Calculated properties

## Ag2HgGeSe2S2 in C2
r²SCAN+rVV10 results
elastic tensor component C44: 14.6 GPa
elastic tensor component C55: 11.6 GPa
elastic tensor component C66: 19.6 GPa
elastic tensor component C15: -4.8 GPa
elastic tensor component C25: -1.2 GPa
elastic tensor component C35: 5.2 GPa